## Si: the Si(001) surface with 2 F and 1 O added, structure b1114a
PBEsol results
relative energy (starting structure = 0): -2.53 eV

## SiC: 4H-SiC with 2 N and 1 H added, and 3 C removed, in charge state +1, structure f5fa42
PBEsol results
relative energy (starting structure = 0): -2.07 eV

## HfO2: monoclinic HfO2 with 1 Ag, 1 F and 1 H added, in charge state +2, structure 614fd1
DFT (r2SCAN) results
relative energy (starting structure = 0): -0.11 eV

## SiO2: α-quartz with 1 C, 1 Na and 1 O added, in charge state +1, structure b69699
DFT (r2SCAN) results
relative energy (starting structure = 0): -0.20 eV

## MoS2: monolayer MoS2 with 1 Mo and 3 Si added, structure 7820da
PBEsol results
relative energy (starting structure = 0): 6.10 eV

## InP: the InP(110) surface with 2 O, 1 Si and 2 H added, structure 519f0a
PBEsol results
relative energy (starting structure = 0): 0.98 eV

## Cu: the Cu(111) surface with 3 O added, structure f0ddbc
DFT (r2SCAN) results
relative energy (starting structure = 0): -3.41 eV

## Al2O3: α-Al2O3 with 1 Al and 1 H added, in charge state +2, structure dd9214
PBEsol results
relative energy (starting structure = 0): -2.35 eV